When a near-interfacial O vacancy in the Al2O3/InP(001) heterostructure (In-terminated substrate) (3.5 Å into the amorphous Al2O3 from interface 1, the upper cation-terminated (001) face of InP against Al2O3, at a site bonded to 3 Al) is calculated with HSE06 (remark: one site in one model; this method missed its lab check), the isotropic part of the 27Al hyperfine tensor at the atom with the largest spin, charge state +1 is 194.9 MHz.